Q: What does LAK ΔSCF on r2SCAN geometries give for an In atom (neighbours O at 2.07, 2.09, 2.19, 2.20 and 2.21 Å; nearest metal In at 3.23 Å; 2.36 Å from the defect) at an O vacancy (charge +2; the missing O was bonded to 1 In, 2 Ga and 1 Zn; nearest metals Ga at 2.3 Å, In at 2.4 Å, Ga at 2.5 Å, Ga at 2.8 Å and Zn at 2.9 Å) in InGaZnO4 in the amorphous phase (remark: not checked against measurements; a learned potential made the glass; without the cell's charged background, about 0.2 eV higher per unit of positive charge)?
A: The In 3d XPS binding energy shift vs. the mean over In atoms in the defect-free film is 0.50 eV.